Calculated properties

Formula & Space group & Functional & Remark & CsNa$_2$SbSe$_4$–CsNa$_2$SbS$_4$ mixing energy (I-42m endmembers as reference) [meV per atom] \\
\hline
Na$_2$CsSbSe$_2$S$_2$ & Fmm2 & HSE06 hybrid DFT & doubtful: it includes the strain energy of another functional's geometry & 2.525 \\